First-principles data

DFT (PBEsol) gives zinc germanium phosphide (space group R3m) a formation energy of -0.13 eV/atom. When ZnGeP2 (I-42d) is measured, the formation enthalpy is -96.7 kJ/mol.